Computed values

At the r2SCAN+rVV10 level, a free-standing (100) film of 5 cation layers cut from body-centred tetragonal (P42/mnm) GaN (orientation given in the axes of a 5.5 × 5.5 × 3.2 Å cell, both faces clean) (remark: not checked against measurements) shows a mean bond distance from surface N to its 3 nearest-neighbor cations of 1.85 Å, an average Bader charge of 3-fold coordinated surface N of -1.56 e, a mean bond distance from surface N to its 4 nearest-neighbor cations of 1.95 Å and an average Bader charge of 4-fold coordinated surface N of -1.61 e.